Computed values

* Co$_{4}$Cu$_{3}$Al$_{7}$ (No. 156), substitutional cadmium on the copper site (CdCu) (next to 3 Al and 9 Cu), 16.7% Cd-doped: r2SCAN meta-GGA electronic DOS in a window of about ±0.4 eV centered on the Fermi energy 0.437 states/eV per atom, spin polarisation of the electronic states near the Fermi level -29.57 %, total spin moment per cell 8.956 Bohr magnetons, maximum site-projected spin moment 1.588 Bohr magnetons